DFT results

* wurtzite GaN with In on 16.7% of the cation sites, stress-free, one quasi-random Ga40In8N48 cell: r2SCAN+rVV10 crystallographic density 6.351 g/cc, effective IR-active phonon frequency for E ⊥ c 536 cm⁻¹, effective polar-mode frequency along the c-axis 512 cm⁻¹
* helium–scandium neutral-atom pair in isolation, lowest-energy state found, with respect to the isolated atoms: scalar-relativistic CCSD(T) (remark: not checked against measurements) potential energy of interaction with the atoms 3.25 Å apart 0.072 eV, potential energy of interaction with the atoms 3.5 Å apart 0.041 eV